Calculated properties

1. Mo2S2SeTe (C2/m): MACE-MPA-0+D3(BJ) (machine-learned potential) bulk modulus 55 GPa
2. Li2BaCaBi2 (C2/m): PBEsol bulk modulus 33 GPa
3. InSbSnS (R3m): PET-MAD-S 1.6 (machine-learned potential) bulk modulus 33 GPa
4. TaPd9In2 (I4/mmm): MACE-MPA-0 (machine-learned potential) bulk modulus 159 GPa
5. Sc6RuIr4 (Immm): MACE-MPA-0 (machine-learned potential) bulk modulus 139 GPa
6. Ni4Pd2InSn (Amm2): MACE-MPA-0 (machine-learned potential) bulk modulus 142 GPa
7. rubidium hexaiodopalladate (Rb2PdI6) (I4/m): SevenNet-0 (machine-learned potential) (remark: doubtful) bulk modulus 9 GPa
8. Ti2CoIrAs2 (P-4m2): HSE06 bulk modulus 190 GPa
9. CaLa2ZrO6 (P21/c): MACE-MPA-0 (machine-learned potential) bulk modulus 127 GPa
10. HfNbNiSi2 (C2/m): MACE-MPA-0 (machine-learned potential) bulk modulus 181 GPa
11. Ti4Ni7AgAl4 (P-43m): PBEsol bulk modulus 173 GPa
12. iron indium sulfide (FeIn2S4) (I-42m): PET-OMat-S (machine-learned potential) bulk modulus 31 GPa
13. niobium (Nb) (Im-3m): LDA bulk modulus 194 GPa [experiment: bulk modulus 170 GPa (polycrystal, 293 K)]
14. Hf2WAl2Ga (C2/m): PBEsol bulk modulus 154 GPa
15. SrAuZn2Sn (I4mm): PBEsol bulk modulus 66 GPa
16. Cd2HgS2Se (Cmc21): PBEsol bulk modulus 58 GPa